Q: What does PET-OMat-S (machine-learned potential) give for orthorhombic YZr₂Ni₃Al₃ (space group Ima2, orthorhombic)?
A: The ΔEf is -0.64 eV atom⁻¹.

Q: What does PBEsol give for cubic PdS (space group Fm-3m, cubic) (remark: doubtful: it includes the strain energy of another functional's geometry)?
A: The ΔE (vs. P42/m phase) is 198.4 meV/atom.